DFT results

- w-BN (P63mc): DFT-r2SCAN theoretical band gap 5.7 eV; vs experiment: BN (hexagonal, P63/mmc): band gap 5.96 eV (indirect)